Au3CuSn4 (P2/m), under uniaxial strain of -3% in the [001] direction | PET-OMat-S (machine-learned potential) | strain energy Es 3.567 meV per atom | σ_uniaxial (tensile > 0) -1.863 GPa
hexagonal Y2O3 (P-3m1), +3% equibiaxial strain in (11-20), other strain components zero | PBEsol | strain energy Es 21.67 meV per atom | mean in-plane stress σ∥ (positive = tensile) 8.470 GPa
Ga2NP (P3m1), -3.6% equibiaxial strain in (0001) | PET-OMAD-S (machine-learned potential) | strain energy Es 27.11 meV per atom | mean in-plane stress σ∥ (positive = tensile) -8.279 GPa
Zr3Te2S (R32), +1.6% equibiaxial strain in (0001) | PET-OMat-S (machine-learned potential) | strain energy Es 5.262 meV per atom | mean in-plane stress σ∥ (positive = tensile) 2.286 GPa
LaYAl2O6 (I-42m), uniaxial ε_[100] = +1.6%, ε⊥ = 0 | SevenNet-0+D3(BJ) (machine-learned potential) | strain energy Es 2.619 meV per atom | σ_uniaxial (tensile > 0) 4.877 GPa
TiSnS4 (P3m1), +2% biaxial strain in the (0001) plane, other dimensions held | MACE-MPA-0+D3(BJ) (machine-learned potential) | strain energy Es 8.626 meV per atom | mean in-plane stress σ∥ (positive = tensile) 3.184 GPa
ordered InP0.5As0.5 (Cm), under uniaxial strain of +2% in the [100] direction | PBE | strain energy Es 2.564 meV per atom | σ_uniaxial (tensile > 0) 1.487 GPa
α-cristobalite SiO2 (P41212), under uniaxial strain of +2% in the [001] direction | LDA | strain energy Es 0.685 meV per atom | σ_uniaxial (tensile > 0) 0.881 GPa
Mg6ZnO7 (R-3m), -0.5% equibiaxial strain in (11-20) | PET-OMAD-S+D3(BJ) (machine-learned potential) | strain energy Es 0.579 meV per atom | mean in-plane stress σ∥ (positive = tensile) -2.014 GPa
ordered MgS0.5Se0.5 (P-4m2), +1% equibiaxial strain in (001) | r2SCAN+rVV10 | strain energy Es 0.709 meV per atom | mean in-plane stress σ∥ (positive = tensile) 0.464 GPa
TaWN2 (Imm2), +6.75% [100]/[001] shear strain | MACE-MPA-0 (machine-learned potential) | strain energy Es 21.32 meV per atom | τ_shear 10.14 GPa
ordered AlAs0.8Sb0.2 (R3m), under uniaxial strain of +0.8% in the [0001] direction | PET-OMat-S (machine-learned potential) | strain energy Es 0.592 meV per atom | σ_uniaxial (tensile > 0) 0.938 GPa
ordered InP0.75As0.25 (R-3m), -2.4% equibiaxial strain in (10-10), other strain components zero | GFN1-xTB (tight binding) | strain energy Es 17.24 meV per atom | mean in-plane stress σ∥ (positive = tensile) -6.247 GPa
FeNi3B2 (Fmm2), uniaxial ε_[010] = +3%, ε⊥ = 0 | PET-OMat-S (machine-learned potential) (remark: not the ground state) | strain energy Es 9.010 meV per atom | σ_uniaxial (tensile > 0) 10.37 GPa
Ca2SnO4 (Pbam), under uniaxial strain of -1.5% in the [001] direction | PBE+D3 | strain energy Es 1.956 meV per atom | σ_uniaxial (tensile > 0) -3.112 GPa
GeBiSbSe4, nanosheet, -1.2% in-plane biaxial strain | PBEsol | strain energy Es 2.070 meV per atom | average in-plane stress (tensile positive) -1.417 N/m
rhombohedral Sb (R-3m), +1% equibiaxial strain in (0001) | SevenNet-0 (machine-learned potential) | strain energy Es 1.174 meV per atom | mean in-plane stress σ∥ (positive = tensile) 0.566 GPa
Sc2GeSiO7 (Cm), +1.6% equibiaxial strain in (001), other strain components zero | PBEsol | strain energy Es 5.953 meV per atom | mean in-plane stress σ∥ (positive = tensile) 4.905 GPa
Fe6CoNi5 (P4/mmm), +3% equibiaxial strain in (001) | PBEsol (remark: doubtful) | strain energy Es 12.31 meV per atom
LiMg2Pt (Fm-3m), +1% equibiaxial strain in (001) | PET-OMAD-S (machine-learned potential) | strain energy Es 0.808 meV per atom | mean in-plane stress σ∥ (positive = tensile) 0.812 GPa
Ge2Si3 (C2/m), -2.4% biaxial strain in the (001) plane | PET-OMAD-S (machine-learned potential) | strain energy Es 10.65 meV per atom | mean in-plane stress σ∥ (positive = tensile) -3.494 GPa
BaPbOS (R3m), under uniaxial strain of +2% in the [0001] direction | RPBE | strain energy Es 1.736 meV per atom | σ_uniaxial (tensile > 0) 1.042 GPa
GaAl2PAs2 (P3m1), +2.25% equibiaxial strain in (0001), other strain components zero | CHGNet 0.3.0+D3(BJ) (machine-learned potential) | strain energy Es 9.509 meV per atom | mean in-plane stress σ∥ (positive = tensile) 2.891 GPa
rock-salt NaBr (Fm-3m), +1.5% biaxial strain in the (111) plane | PET-MAD-S 1.6 (machine-learned potential) | strain energy Es 1.449 meV per atom | mean in-plane stress σ∥ (positive = tensile) 0.578 GPa